[rev-vdW-DF2] OH adsorbed on Ir(111) precovered with 9.7 O per nm², 1.03 nm² cell (remark: the layer rearranges into a higher form than its reference, and a lower one may exist; the search may have missed a lower arrangement of the layer): smallest bond length between O of the adsorbate and Ir of the surface = 1.97 angstrom, oxygen–hydrogen bond length in the adsorbate = 0.98 angstrom